Computed values

Ti₂Pd₃Ag (P4mm), on the lattice of Hf2Pd3Ag by r2SCAN → calculated band gap E_g 0.00 eV
YSH (P63/mmc), +2% biaxial strain in the (11-20) plane by GLLB-SC → calculated band gap E_g 3.89 eV
CaNi₄O₈ (R-3m) by PBEsol+DMFT → calculated band gap E_g 0.77 eV
NaAuBaTeSe (P2) by HSE06 → calculated band gap E_g 2.73 eV
GdAu₂Si₂ (I4/mmm) by PBEsol → calculated band gap E_g 0.00 eV
stannite Ag₂ZnSiSe₄ by HSE06 → calculated band gap E_g 1.43 eV
ordered Sc₀.₅In₀.₂₅Al₀.₂₅N (P2/m) by N12 → calculated band gap E_g 1.29 eV
TiSnS₄ (P-3m1), +2.25% biaxial strain in the (0001) plane by rev-vdW-DF2 → calculated band gap E_g 0.29 eV